Computed values

We ran r2SCAN meta-GGA on ZrNiSi2 (zirconium nickel silicide) (Cmcm) and found that its calculated band-gap energy is 0.0 eV.
We ran HSE06 hybrid DFT on LaYAs2 (P4/mmm) and found that its calculated band-gap energy is 0.0 eV.
We ran HSE06 hybrid DFT on Li2SrPbSb2 (P-3m1) and found that its calculated band-gap energy is 0.9 eV.
When CsCdUBr6 (cesium cadmium uranium bromide) (P312) is calculated with HSE06 hybrid DFT, the calculated band-gap energy is 2.2 eV.
We ran r2SCAN meta-GGA on Sc4ZrRh5 intermetallic (P4/mmm) and found that its calculated band-gap energy is 0.0 eV.
We ran HSE06 hybrid DFT on C14H11O4Rb (C2/c) and found that its calculated band-gap energy is 4.5 eV.
We ran HSE06 hybrid DFT on Tl5LaCl8 (thallium lanthanum chloride) (I-4) and found that its calculated band-gap energy is 4.3 eV.
When CaAlCmO4 (I4mm) is calculated with HSE06 hybrid DFT, the calculated band-gap energy is 4.8 eV.
When Sr2La4P3O2 (I4/mmm) is calculated with r2SCAN+rVV10, the calculated band-gap energy is 0.0 eV.
We ran HSE06 hybrid DFT on LuGaSe2 (R-3m) and found that its calculated band-gap energy is 0.9 eV.
When Ba5(AsO4)3S (P2_1/m) is calculated with r2SCAN meta-GGA, the calculated band-gap energy is 0.6 eV.
When Ni2CoSe4 (nickel cobalt selenide) (Imma) is calculated with HSE06 hybrid DFT, the calculated band-gap energy is 0.0 eV.
When K2NpBr6 (P-31m) is calculated with HSE06 hybrid DFT, the calculated band-gap energy is 3.1 eV.
We ran HSE06 hybrid DFT on TlMnZrTe3 (Cmcm) and found that its calculated band-gap energy is 0.0 eV.
We ran HSE06 hybrid DFT on CoSn3(PO4)4 (Pm) and found that its calculated band-gap energy is 2.1 eV.
When Li2SO4 (Cmcm) is calculated with HSE06 hybrid DFT, the calculated band-gap energy is 8.3 eV.